Calculated properties

When an O atom (bonded to 2 Ga and 1 Zn; 3.70 Å from the defect) at interstitial H (charge -1; as a hydroxyl; nearest metals Ga at 2.5 Å, Ga at 2.7 Å, In at 2.8 Å, Ga at 3.2 Å and Zn at 3.2 Å) in amorphous InGaZnO$_4$ is calculated with r2SCAN (remark: such values missed their lab check; a learned potential made the glass; it may ionize in a larger cell; metals trap two of the electrons, and in HSE06 such forms are almost never as stable as charge +1; includes a lasting rearrangement of the glass), the quadrupole coupling C_Q of ¹⁷O is 4.26 MHz and the field-gradient asymmetry η is 0.77.